Simulation summary

| compound | space group | method | remark | result |
|---|---|---|---|---|
| Tl₂ErInI₆ | R3 | DFT-HSE06 | 4f levels left out | calculated electronic band gap 3.16 eV |
| Ag₂Br₄Cl | C2/m | r2SCAN+rVV10 | - | reflection dip wavelength λ_dip 420 nm; R_min at the reflectivity dip 11 % |
| CaBiGaO₄ | Cmcm | DFT-r2SCAN | - | dE_g/dP -13.7 meV/GPa; calculated V(dE_g/dV) 1.27 eV; calculated logarithmic volume derivative of the minimum direct bandgap 1.21 eV; bulk modulus of elasticity 92.4 GPa |
| Zr2SiSb3 | P-4m2 | DFT-r2SCAN | - | ε″ (interband, 0.5 eV) 27; ε″ (interband, 0.75 eV) 18; ε″ (interband, 1 eV) 18; ε″ (interband, 1.25 eV) 15; ε″ (interband, 1.5 eV) 15; ε″ (interband, 2 eV) 27 |